Calculated properties

Crystal  Space group  Case  Theory  Conduction band minimum below the vacuum level [eV]  observed
Bi2 Pb1 Se4  R-3m  2D sheet, thickness of 2 layers  rev-vdW-DF2  5.29  -
GaAl2N3  P-3m1  (11-20) surface, 8.7 Å film  HSE06@PBE  3.81  -
α-SnS (010) surface  -  thickness t = 4.0 Å  r2SCAN  3.80  SnS (Pnma): electron affinity = 3.65 eV (single crystal, 300 K, XPS and IPES)
S2 Te3 Zn5 (11-20) surface  R3m  thickness t = 8.2 Å  LDA  3.70  -